Simulation summary

crystal	space group	functional	result
Mo3O(P2O7)2	Pmmn	r2SCAN+U	formation energy per atom -2.23 eV atom⁻¹
tetragonal Ba3Nb2Mo2O13	I4/mmm	r2SCAN	net spin moment 0.02 μ_B/atom
orthorhombic Mn2NbN3	Cmc21	r2SCAN	net spin moment 0.00 μ_B/atom
orthorhombic NaV2O5F	I212121	r2SCAN	density 3.00 g/cm3; decomposition energy (negative if stable) 183 meV per atom; E_coh per atom 5.26 eV atom⁻¹